First-principles data

AlInSc4 [P-6m2, #187], (11-20) facet, film 4.9 angstroms in thickness / r2SCAN / average nearest-neighbor distance 2.946 angstrom / extent of the slab's atomic coordinates along the surface normal 3.162 angstrom / shortest interatomic distance d_min 2.913 angstrom
PtCoW2 [I4/mmm, #139], (100) facet, film 5.6 angstroms in thickness / r2SCAN / average nearest-neighbor distance 2.612 angstrom / extent of the slab's atomic coordinates along the surface normal 3.690 angstrom / shortest interatomic distance d_min 2.561 angstrom
InNi3Mg2 [P6_3/mmc, #194], (10-10) facet, film 8.8 angstroms in thickness / r2SCAN / average nearest-neighbor distance 2.494 angstrom / extent of the slab's atomic coordinates along the surface normal 7.378 angstrom / shortest interatomic distance d_min 2.201 angstrom
GaFeV2 [Ama2, #40], (110) facet, film 3.7 angstroms in thickness / PBEsol / average nearest-neighbor distance 2.274 angstrom / extent of the slab's atomic coordinates along the surface normal 2.667 angstrom / shortest interatomic distance d_min 2.181 angstrom
InPdBa [C2/m, #12], (001) facet, film 17.1 angstroms in thickness / r2SCAN / average nearest-neighbor distance 2.810 angstrom / extent of the slab's atomic coordinates along the surface normal 15.46 angstrom / shortest interatomic distance d_min 2.701 angstrom
LaPt [Fm-3m], (110) surface, 4.2 Å film / r2SCAN / average nearest-neighbor distance 2.806 angstrom / extent of the slab's atomic coordinates along the surface normal 2.069 angstrom / shortest interatomic distance d_min 2.806 angstrom
Ru3TiP2 [Pmc2_1, #26], (110) facet, film 9.8 angstroms in thickness / r2SCAN / average nearest-neighbor distance 2.320 angstrom / extent of the slab's atomic coordinates along the surface normal 8.352 angstrom / shortest interatomic distance d_min 2.200 angstrom
Ni3Ru4 [C2/m, #12], (001) facet, film 15.2 angstroms in thickness / r2SCAN / average nearest-neighbor distance 2.526 angstrom / extent of the slab's atomic coordinates along the surface normal 14.02 angstrom / shortest interatomic distance d_min 2.503 angstrom
Al3Pd2Nb [P4/mmm, #123], (101) facet, film 8.5 angstroms in thickness / r2SCAN / average nearest-neighbor distance 2.577 angstrom / extent of the slab's atomic coordinates along the surface normal 7.455 angstrom / shortest interatomic distance d_min 2.499 angstrom
La2NSeF [C2/m, #12], (110) facet, film 7.6 angstroms in thickness / HSE06 / average nearest-neighbor distance 2.376 angstrom / extent of the slab's atomic coordinates along the surface normal 6.226 angstrom / shortest interatomic distance d_min 2.045 angstrom
IrMgSrO6 [P312, #149], (11-20) facet, film 5.2 angstroms in thickness / r2SCAN / average nearest-neighbor distance 1.923 angstrom / extent of the slab's atomic coordinates along the surface normal 6.279 angstrom / shortest interatomic distance d_min 1.714 angstrom
TaPd2 [Immm], (100) surface, 4.3 Å film / r2SCAN / average nearest-neighbor distance 2.680 angstrom / extent of the slab's atomic coordinates along the surface normal 2.788 angstrom / shortest interatomic distance d_min 2.519 angstrom
NiBi2 [Pa-3], (110) surface, 9.2 Å film / r2SCAN / average nearest-neighbor distance 2.650 angstrom / extent of the slab's atomic coordinates along the surface normal 8.069 angstrom / shortest interatomic distance d_min 2.565 angstrom
Ni4Ru [Immm, #71], (001) facet, film 12.4 angstroms in thickness / r2SCAN / average nearest-neighbor distance 2.425 angstrom / extent of the slab's atomic coordinates along the surface normal 11.02 angstrom / shortest interatomic distance d_min 2.392 angstrom
Zn2CaRb2S4 [C2/m, #12], (010) facet, film 5.9 angstroms in thickness / HSE06 / average nearest-neighbor distance 2.517 angstrom / extent of the slab's atomic coordinates along the surface normal 4.220 angstrom / shortest interatomic distance d_min 2.127 angstrom
LaMg4Ca3 [P4/mmm, #123], (110) facet, film 8.3 angstroms in thickness / r2SCAN / average nearest-neighbor distance 3.367 angstrom / extent of the slab's atomic coordinates along the surface normal 5.649 angstrom / shortest interatomic distance d_min 3.315 angstrom
Mo4Nb5 [I4/mmm, #139], (110) facet, film 6.8 angstroms in thickness / r2SCAN / average nearest-neighbor distance 2.729 angstrom / extent of the slab's atomic coordinates along the surface normal 4.448 angstrom / shortest interatomic distance d_min 2.712 angstrom
MoPAs [C2/m, #12], (110) facet, film 11.8 angstroms in thickness / r2SCAN / average nearest-neighbor distance 2.418 angstrom / extent of the slab's atomic coordinates along the surface normal 11.26 angstrom / shortest interatomic distance d_min 2.254 angstrom
Cu4Co, (0001)-oriented film, approx. thickness: 10 Å, orientation: {111} (parent cubic basis), substitution: Fe for outermost Cu / PBEsol / average nearest-neighbor distance 2.495 angstrom / z_max − z_min of the atomic positions 8.297 angstrom / nearest-neighbor distance between a substituted site and the rest of the film 2.536 angstrom
ScGa2N3 [Cmc21], (110) surface, 9.7 Å film / HSE06 / average nearest-neighbor distance 1.915 angstrom / extent of the slab's atomic coordinates along the surface normal 8.640 angstrom / shortest interatomic distance d_min 1.824 angstrom
AuPtLaSi2, (100)-oriented film, slab thickness of about 11 Å, indexed in the ordered cell, Au atoms nearest the surface replaced with Zn / PBEsol / average nearest-neighbor distance 2.590 angstrom / z_max − z_min of the atomic positions 8.795 angstrom / nearest-neighbor distance between a substituted site and the rest of the film 2.496 angstrom
Zn2Ni6N [Fm-3m, #225], (111) facet, film 16.6 angstroms in thickness / r2SCAN / average nearest-neighbor distance 2.002 angstrom / extent of the slab's atomic coordinates along the surface normal 14.97 angstrom / shortest interatomic distance d_min 1.818 angstrom
Pt2SnVSe8 [C2/m, #12], nanosheet, thickness 1 layer / rVV10 / average nearest-neighbor distance 2.571 angstrom / z_max − z_min of the atomic positions 2.989 angstrom / cell parameter a 7.539 angstrom / b-axis length 12.91 angstrom
BeMgSe2 [P3m1, #156], (11-20) facet, film 9.7 angstroms in thickness / r2SCAN / average nearest-neighbor distance 2.287 angstrom / extent of the slab's atomic coordinates along the surface normal 8.479 angstrom / shortest interatomic distance d_min 2.151 angstrom